## KLi2AgI4 in Aem2
GGA-PBEsol results
formation energy: -1.1 eV per atom

## GaAl2In2BP6 in Cm
r²SCAN results
mean electron effective mass: 0.42 electron masses

## tetragonal strontium rhodium gold nitride Sr2RhAuN in No. 123
HISS+SOC results
density of states within about 0.4 eV of the Fermi level: 0.329 states/eV per atom

## tetragonal copper bismuthate in No. 139, Al at the Cu position, 1 out of 5
r2SCAN+D3(BJ)-ATM results
substitution energy: -4.1 eV